Compound; Space group; Case; Theory; Remark; Result
alpha-quartz SiO2; P3221; C on O's site next to Mg on Si's site, charge -1, spin 1/2, about C1 symmetry, nucleus: O with 1 C at 1.40 Å and 1 Si at 1.60 Å, 1.4 Å from the atom with the most spin; r2SCAN on HSE06 geometries; -; "quadrupolar coupling constant χ of oxygen-17 -9.47 MHz; net spin within the atom's Voronoi cell 0.098 electrons"
amorphous InGaZnO4 of low density (5.53 g/cm³); -; "Zn atom (neighbours O at 1.91, 2.01, 2.02 and 2.12 Å; H at 1.79 Å; nearest metal In at 3.04 Å; 1.79 Å from the defect) at interstitial H (charge 0; as H on metal; nearest metals Zn at 1.8 Å, Zn at 1.8 Å, Zn at 3.4 Å, Zn at 3.4 Å and Ga at 3.5 Å)"; r²SCAN; "a learned potential made the glass; this form is never the stable one in HSE06"; "spin-up minus spin-down s-electron count in the atomic PAW sphere -0.010 electrons; p-electron spin moment of the atom within its PAW sphere 0.006 electrons; d-orbital spin population in the atom's PAW sphere 0.069 electrons"
c-Si; -; As(Si)-N(i) pair, charge +1, spin 1/2, about C1 symmetry, nucleus: Si with 1 N at 1.74 Å and 3 Si at 2.29 to 2.63 Å, with the most spin; DD-PBE0 on HSE06 geometries; "this charge is never the stable one; the isotropic part lacks core polarization"; "²⁹Si a_iso -145 MHz; silicon-29 dipolar hyperfine coupling constant (A∥ − A_iso)/2 -44.5 MHz"
Al1 N1; P6_3mc, no. 186; N primary knock-on atom (PKA), wurtzite, PKA bonded to 4 Al, 192-atom supercell at 0 K, recoil direction [0.19 0.81 -1 0.17], 14° from the direction to a bonded neighbor, impact parameter 0.4 Å with the Al atom 1.8 Å ahead, single trajectory at a PKA energy of 61.6 eV; r2SCAN molecular dynamics; -; instantaneous KE of the primary recoil (t = 292.14 fs) 0.08 eV
Al(CH3)2Cl* → Al(CH3)2* + Cl* on W(110); -; -; harmonic transition-state theory on optB88-vdW//rev-vdW-DF2; "the same calculation in rev-vdW-DF2 missed its lab check on barriers; it probably has a faster way to split"; "log10 of the forward rate constant in s⁻¹ at 200 °C 12.3; log10 of the forward rate constant in s⁻¹ at 300 °C 12.3; log10 of the forward rate constant in s⁻¹ at 400 °C 12.4; log₁₀(k_−1/s⁻¹), reverse step, per site with θ = 1 for each reacting adsorbate, T = 300 °C 9.9; log10 γ at 300 °C, γ = reaction probability per gas-surface collision 0.0"
Nb2B3; Cmcm; r2SCAN structure, axes c < a < b; r2SCAN + SOC + Boltzmann transport with a constant mean free path; not checked against measurements; "transverse Lorentz-force magnetoresistance Δρ/ρ (mean over three axes, B × MFP = 100 T nm) 2.1 %; transverse Lorentz-force magnetoresistance Δρ/ρ (mean over three axes, B × MFP = 1000 T nm) 51 %; orbital Δρ/ρ (B ∥ I, three-axis average, Bℓ = 100 T nm) 0.96 %; orbital Δρ/ρ (B ∥ I, three-axis average, Bℓ = 1000 T nm) 18 %"
stepped Ru(10-15) with one Ru atom at a depth of 2.3 Å replaced by Sb; -; -; RPBE on rescaled rev-vdW-DF2 geometries; the same calculation in rev-vdW-DF2 missed its lab check on pure metals; "formation energy of substitutional Sb at the Ru site relative to SbH3(g) − 3/2 H2(g) and Ru(s) -0.32 eV; solute segregation energy (zero at the corresponding site 3.9 Å deep, negative where this site is more stable) -0.16 eV"
O at the Σ7(321)[-111] symmetric tilt GB in fcc Rh; -; interstitially segregated, 3.7 solute atoms per square nanometre; LAK + Landauer transport; "the same calculation in r2SCAN missed its lab check on pure metals' clean boundaries; the solute changed the boundary's structure; may not be converged"; "excess specific resistance relative to the clean boundary -0.047 fΩ m²; areal resistance 0.448 fΩ m²; average reflection probability R 51.0 %; conductance per area from the Landauer formula 1.139 ×10¹⁵ S/m²"
ligand-exchange intermediate for WOCl4(g) + AlH3(g) → WH(O)Cl3(g) + AlH2Cl(g); -; singlet, both breaking and forming bonds present; ωB97M-V//ωB97X-D3(BJ); not checked against measurements; H(298 K) − ΣH(free reactants, 298 K) -95.3 kJ mol⁻¹
rock-salt TiC; -; -; PBEsol; not checked against measurements; "electron-phonon mass enhancement parameter λ 0.199; transport e-ph coupling strength λtr 0.217; logarithmic mean phonon energy, ω_log 50.0 meV"
4H-SiC; P6_3mc, no. 186; F(i)-O(i) pair, 4H polytype, charge -1, Cs symmetry, local vibrational mode: the only one, an asymmetric C-O-Si stretch; r²SCAN; -; "mode kinetic energy fraction on the defect O 0.56; kinetic energy distribution (KED) fraction for one carbon atom 1.43 Å from the defect's oxygen 0.36; kinetic energy distribution (KED) fraction for one silicon atom 1.63 Å from the defect's oxygen 0.04; polar angle θ of the displacement relative to c (defect O) 5 deg"
In-Ga-Zn oxide (amorphous, 2:1:2 metal atomic ratio); -; "O atom (bonded to 1 In, 1 Ga and 2 Zn; to 1 In, 1 Ga and 1 Zn without the defect; 3.15 Å from the defect) at an O vacancy (charge 0; the missing O was bonded to 2 In, 1 Ga and 1 Zn; nearest metals Zn at 1.5 Å, In at 1.9 Å, Ga at 2.5 Å, In at 2.6 Å and Zn at 3.1 Å)"; HSE06 on r2SCAN geometries; "such values missed their lab check; a learned potential made the glass"; C_Q(¹⁷O) 3.51 MHz
bare Mo(110); -; "C atom (in C6H13S; bonded to 2 H and 2 C; one of 4 alike) of reacted HexSH (split into C6H13S (on Mo) and H (on Mo)), coverage 0.89 per nm²"; PBEsol ΔSCF on r2SCAN+rVV10 geometries; "its lab check passed, but had no case like this; other products may be lower"; EB(C 1s) (EF = 0, calibrated to one experimental line) 284.60 eV
amorphous In-Ga-Zn oxide (In:Ga:Zn = 4:2:3); -; "In atom (bonded to 6 O; 2.92 Å from the defect) at interstitial H (charge -1; as H on metal; nearest metals Zn at 1.6 Å, In at 2.1 Å, In at 2.9 Å, In at 3.0 Å and In at 3.1 Å)"; r²SCAN; "not checked against measurements; a learned potential made the glass; usually not the lowest form at this charge; without the cell's charged background, about 0.2 eV higher per unit of positive charge; with the core hole its sign may differ"; "initial-state ΔBE(In 1s) vs. the In mean in the defect-free film -0.30 eV; initial-state chemical shift of the In 1s XPS binding energy from the same atom's defect-free value 0.01 eV"
beta-Si3N4; -; C(Si)-Ge(Si) pair, charge -2, C1 symmetry, local vibrational mode: the highest of 2 found about its light atoms, in a phonon gap; r²SCAN; "its lab check passed, but had no case like this; further local modes may be missing; may lie within the host's longitudinal optical band"; "harmonic wavenumber 775 cm^-1; harmonic LVM frequency (defect carbon as ¹³C instead of ¹²C) 765 cm^-1"
C-type Dy2O3; -; point defect P(O); DD-RSH-CAM; "the host's gap may be too wide; this method missed its lab check; 4f levels left out"; "E(+/−) - E_VBM 4.41 eV; E_CBM - E(+/−) 2.33 eV"
an N vacancy near the interface of Al2O3 on Al0.25Ga0.75N(0001); -; 1.5 Å into the Al0.25Ga0.75N from interface 1, the Ga face, (0001), of Al0.25Ga0.75N against Al2O3, total charge +1, reaction: the N vacancy + H2 → 2 H on its cations; r²SCAN; "one path at one site in one model; the H2 is bound to the site; the start is hardly a minimum; not checked against measurements"; "Ea (forward) 0.00 eV; reaction energy -1.77 eV"
the gas-phase dissociation MoO2Et → Mo(O)Et + O; -; -; PBE0-D3(BJ)//ωB97X-D3(BJ); not checked against measurements; D_0 6.59 eV
the gas-phase dissociative electron attachment e⁻ + ScHEt2 → ScEt2 + H⁻; -; -; B2GP-PLYP-D3(BJ)//ωB97X-D3(BJ); not checked against measurements; 0 K thermochemical threshold energy 2.68 eV
gas-phase reaction Al(CH3)3 + H2O2 → Al(CH3)2(OOH) + CH4; -; -; PBE0-D3(BJ)//ωB97X-D3(BJ); the same calculation in ωB97M-V missed its lab check on activation energies; activation enthalpy at 298 K relative to the separated reactants on the singlet surface -17.1 kJ mol⁻¹
the aqueous cleavage of the Ge-H bond of GeH(SiH3)F-H (a cluster model of SiGe) by water; -; 3 further explicit waters, in pure water, associative path; LC-ωPBE-D3(BJ)/SMD//B3LYP-D4; "this method missed its lab check; the change with temperature is unreliable; ωB97M-V's barriers for Ge and SiGe are far above those from measured etch rates"; "log₁₀(k_TST/s⁻¹) per bond (pure H₂O, 80 °C) -8.7; log₁₀(k_TST/s⁻¹) per bond (pure H₂O, 160 °C) -6.2"
clean α-Al2O3(0001) slab; -; "Si atom (in SiH3; bonded to 3 H, and to O of the surface) of reacted SiH4 (split into SiH3 (on Al and O) and H (on Al)), adsorption density 0.73 nm⁻²"; r2SCAN ΔSCF on r2SCAN+rVV10 geometries; "not checked against measurements; other products may be lower"; "Si 2p3/2 core-level shift with respect to Si bound to 4 H atoms in gaseous SiH4 -0.02 eV; initial-state contribution to the Si 2p3/2 core-level shift relative to Si bonded to 4 H in gas-phase SiH4 1.40 eV; final-state contribution to the Si 2p3/2 core-level shift relative to Si bonded to 4 H in gas-phase SiH4 -1.42 eV"
amorphous In-Ga mixed oxide with a molar In-to-Ga ratio of 1:1; -; Ga atom (bonded to 5 O at 1.86 to 2.22 Å), undefected host, quenched structure no. 4; LAK on r2SCAN geometries; "such values missed their lab check; a learned potential made the glass"; ⁷¹Ga quadrupolar coupling constant C_Q -19.3 MHz
silicon substituting for zinc together with added hydrogen near the amorphous Al2O3/amorphous InGaZn4O7 interface; -; z = 2.6 Å into amorphous InGaZn4O7, with z = 0 at interface 1; HISS; "one site in one model; the glass itself may hold the carrier; includes a wider rearrangement of the stack; the same calculation in HSE06 missed its lab check"; thermodynamic charge-state transition energy (+3/+1) measured from the valence band top of amorphous InGaZn4O7 2.81 eV